DFT results

Crystal; Space group; System; measured; Theory; Remark; Result
β-iron monoboride (001); -; slab thickness = 9.9 Å; -; PW91; doubtful: it includes the strain energy of another functional's geometry; E_surf 2.79 J m-2
HfZrSe2Te2; Pm; -; -; PBE+D3(BJ); -; "a 6.362 angstrom; unit cell dimension b 3.799 angstrom; c-axis lattice parameter 6.578 angstrom; ρ 7.133 g/cm^3; average distance from each atom to its closest neighbor 2.734 angstrom; lattice parameter β (conventional cell) 90.02 degrees"
MoF₃ (molybdenum trifluoride); R3̄c, #167; W on the Mo site, on 1 of 8 sublattice sites; -; vdW-DF-cx; -; "calculated maximum gap around the Fermi energy 0.809 eV; calculated ε(lowest unoccupied) − ε(highest occupied) 0.809 eV"
delafossite CuInO2; R-3m; (10-10) surface, 4.8 Å film; -; PBE+D3(BJ); -; vacuum work function 5.48 eV
AlGaN₂ (112̄0); P3m1, #156; slab thickness = 7.9 Å; -; PBE0@PBE; -; CBM depth below vacuum 2.81 eV
Cd₅ZnO₆; P3̄m1, #164; neutral missing O atom (site 3 of 3), supercell size: 36 atoms; -; HSE03; doubtful: the moment doesn't fit the electron count, so bands are partly filled on this k-mesh; "calculated ε(lowest unoccupied) − ε(highest occupied) 0.000 eV; net μ_spin per cell 0.509 Bohr magnetons; largest atomic spin magnetic moment 0.044 Bohr magnetons"
MgSiO₃ (magnesium metasilicate); C2/m, #12; (100) slab, slab thickness = 6.3 Å; -; MACE-MPA-0 (machine-learned potential); -; E_surf 0.19 J m-2
In2PAs; P3m1; (11-20) surface, 6.3 Å film; -; PBEsol; -; ionisation energy 5.36 eV
MoSSe; P3̄m1, #164; freestanding sheet, number of layers: 5; -; HSE06@PBE; doubtful; CBM depth below vacuum 3.58 eV
Fe₃Ge₂ (112̄0); P6̄m2, #187; slab thickness = 3.9 Å; -; PBEsol; -; calculated energy gap 0.00 eV
orthorhombic tridymite (SiO2); C2221; (110) surface, 13.1 Å film; SiO2 (amorphous): mean surface energy = 0.26 J/m² (296 K, total surface energy (enthalpy), heat of solution); PBEsol; -; E_surf 1.84 J m-2
Mo₂Re (001); Fmmm, #69; slab thickness = 13.2 Å; -; PBE; -; E_surf 2.97 J m-2